DFT results

| Formula | Space group | Case | Theory | N(E) within ~0.4 eV of EF [states/eV per atom] |
|---|---|---|---|---|
| Ti₃MoGa₂ | P4/mmm | indium-for-gallium substitution, 1 in 8 | rMS-RPBEl | 0.684 |
| ordered Sn₀.₄Si₀.₁Ge₀.₅ | Cm | neutral silicon on the tin site (site 2 of 4), 30-atom cell | PBEsol | 0.105 |